[r²SCAN+U] orthorhombic CrO4Zn2 (No. 74): density = 5.63 g/cm³
[r2SCAN meta-GGA] orthorhombic NSc3Zn (No. 74): density = 4.25 g/cm³